Simulation summary

When Ga2S2Te (Cc) (+1.5% uniaxial strain along [100]) is calculated with r²SCAN (remark: without LO-TO splitting), the highest zone-center phonon frequency is 386 cm-1.
When Na2ScInBr6 (R3) is calculated with GGA-PBEsol (remark: without LO-TO splitting), the highest zone-center phonon frequency is 230 cm-1.
When HfZrSnSe6 (P312) ((0001) biaxial strain, ε = -1.5%) is calculated with PET-OMat-S+D3(BJ) (machine-learned potential) (remark: without LO-TO splitting), the highest zone-center phonon frequency is 243 cm-1.
We ran GGA-PBEsol on Mg6SSe2Te3 (Pm) ((100) biaxial strain, ε = +1.2%) (remark: without LO-TO splitting) and found that its highest zone-center phonon frequency is 322 cm-1.
When Fe2Ga2S5 (P-3m1) (uniaxially strained by -1.2% along [11-20]) is calculated with r²SCAN+rVV10 (remark: not the ground state; without LO-TO splitting), the highest zone-center phonon frequency is 440 cm-1.
When TaNi6Sn (P4/mmm) is calculated with r²SCAN (remark: without LO-TO splitting), the highest zone-center phonon frequency is 261 cm-1.
When Mg2HgZn5Se8 (P3m1) (+3% uniaxial strain along [11-20], other dimensions held) is calculated with HSE (remark: without LO-TO splitting), the highest zone-center phonon frequency is 323 cm-1.
When SbGaF6 (R-3) (on the lattice of SbAlF6) is calculated with PET-MAD-S 1.6+D3(BJ) (machine-learned potential) (remark: without LO-TO splitting), the highest zone-center phonon frequency is 562 cm-1.
When Hf2Ir (P4/mmm) is calculated with MACE-MPA-0 (machine-learned potential) (remark: without LO-TO splitting), the highest zone-center phonon frequency is 144 cm-1.
When PtSi2 (Pnnm) is calculated with HSE (remark: without LO-TO splitting), the highest zone-center phonon frequency is 458 cm-1.
When FeIrSi8 (Cmmm) is calculated with SevenNet-0 (machine-learned potential) (remark: without LO-TO splitting), the highest zone-center phonon frequency is 450 cm-1.
When BaPt2Cd (R-3m) is calculated with HSE (remark: without LO-TO splitting), the highest zone-center phonon frequency is 183 cm-1.
We ran rVV10 on ZrTi2Se6 (R-3) (remark: without LO-TO splitting) and found that its highest zone-center phonon frequency is 262 cm-1.
When Mg4RhAg (P4/mmm) (under 3 GPa pressure) is calculated with r²SCAN (remark: without LO-TO splitting), the highest zone-center phonon frequency is 357 cm-1.
We ran HSE on BaBiSe3 (Imma) (remark: without LO-TO splitting) and found that its highest zone-center phonon frequency is 188 cm-1.
When Sb2S2Se (R-3m) is calculated with rVV10 (remark: without LO-TO splitting), the highest zone-center phonon frequency is 258 cm-1.